Calculated properties

Compound & System & Functional & Remark & Average in-plane stress σ_avg (> 0 for tension) [GPa] \\
\hline
Ca-substituted perovskite SrTiO3 (4 Ca on Sr sites per 8 formula units) & one quasi-random cell, (001) film at 0% biaxial strain, space group Pm & PBEsol & not checked against measurements; for one orientation of the dopants & -0.7 \\